r²SCAN run on Pd7Au (space group Fm-3m), substitutional cobalt on the palladium site (Co_{Pd}) (next to 2 Au and 10 Pd), 3.57% Co doping finished: unit cell dimension a = 7.862 Å, mean distance between the dopant and its 12 nearest neighbours = 2.743 Å, volumetric strain based on volume per atom = -0.431 %
r²SCAN run on Pt2Pd3Cu(110) surface (space group P4/mmm), slab thickness = 3.9 Å (remark: doubtful) finished: DOS near EF (about ±0.2 eV) = 1.383 states/eV per atom
GGA-PBEsol run on PtCu3(111) surface (space group Pm-3m), slab thickness = 10.6 Å finished: WF = 5.18 eV
rev-vdW-DF2 run on PtPd2Ge4 (space group R-3m) finished: DOS near EF (about ±0.4 eV) = 0.358 states/eV per atom